Within DFT-r2SCAN, Mg18 O27 Ti1 Zn8 (R-3m, rhombohedral) (remark: the magnetic order is undecided) is found to have a net spin moment of 0.03 μ_B/atom. Within DFT-r2SCAN, Ga2 Mo1 Ti3 (P-3m1, trigonal) is found to have a formation enthalpy of -0.51 eV atom⁻¹.